First-principles data

CdZnTe2 in P3m1, -2.4% biaxial strain in the (0001) plane / PBE / wavenumber of the lowest-lying optical phonon at the Brillouin zone centre (negative if imaginary) 32.87 1/cm
eskolaite (chromium sesquioxide) / r2SCAN / theoretical density 5.213 g/cc / average nearest-neighbor distance 1.966 Å / lattice parameter a 4.955 Å / c-axis length 13.66 Å / average Cr-site bond length (3 nearest neighbors) 1.966 Å [experimental value: density = 5.21 g/cm³ (specific gravity), a = 4.954 Å (hexagonal)]
Fe4SbP in P4mm, on the lattice of Fe4AsP / PBE / average nearest-neighbor distance 2.269 Å / average Sb-site bond length (9 nearest neighbors) 2.501 Å
ordered W0.25Mo0.75S0.5Te1.5 in Imm2 / rev-vdW-DF2 / ΔEf -0.39 eV/atom
ordered Hf0.5Zr0.5ReSi in Pm / r2SCAN / density of states within about 0.4 eV of the Fermi energy 0.237 states/eV per atom
Pb4SSe3 in P-6m2 / r2SCAN / calculated lowest direct band-gap energy E_dir 1.461 eV
alpha-trizinc diphosphide in P42/nmc, +0.8% (001) biaxial strain / PBE / strain-induced change in total energy 0.720 meV/atom / mean biaxial stress (tension positive) 0.882 GPa
Hg2ZnTe3 in C2, uniaxial [100] strain of +0.5% / LDA / calculated energy band gap 0.57 eV
Fe2PO5 in Imma / PBEsol / total magnetic moment per atom 0.00 μB per atom
MnZnTe2 in R-3m / PBE (remark: without LO-TO splitting) / highest-frequency Γ mode without LO–TO splitting 192 1/cm
Hf2Zr5CN6 in Cm, +1.2% biaxial strain in the (001) plane / PBEsol / maximum first-shell Zr–neighbour separation r_max 2.351 Å / lattice strain Δd/d0 of the (001) planes -0.839 %
ordered Nb0.5Ta0.5MoS4 in Imm2 / PBE+D3(BJ) / theoretical density 5.555 g/cc / average nearest-neighbor distance 2.430 Å / lattice parameter a 3.225 Å / lattice constant b 23.96 Å / c-axis length 5.588 Å / average Ta-site bond length (6 nearest neighbors) 2.447 Å